[DFT-r2SCAN] Co3GaN (#221): incompressibility = 230 GPa